DFT results

FeTa5 in Cmmm, No. 65, spins alternating (001) planes; r²SCAN; total magnetic moment per atom: 0.00 μ_B/atom
Al6Fe6Cu3Mn in C2, No. 5, +1% biaxial strain in the (010) plane; GGA-PBEsol; total magnetic moment per atom: 0.20 μ_B/atom
RhCrCoSe4 in Cm, No. 8, spins 120° spiral; HSE; total magnetic moment per atom: 0.00 μ_B/atom
MoBaPO6 in P312, No. 149; PBE0; total magnetic moment per atom: 0.11 μ_B/atom
CoCu2I4 in Fmm2, No. 42; SCAN0; total magnetic moment per atom: 0.00 μ_B/atom
AlCo8Nb2Ta in R3m, No. 160, -0.5% uniaxial strain along [0001]; GGA-PBEsol (remark: doubtful); total magnetic moment per atom: 0.00 μ_B/atom
Al2InCr in I4/mmm, No. 139; vdW-DF-cx; total magnetic moment per atom: 0.00 μ_B/atom
MnFe5Ga4 in P4/mmm, +2.25% shear strain between [100] and [001]; DFT-LDA; total magnetic moment per atom: 0.42 μ_B/atom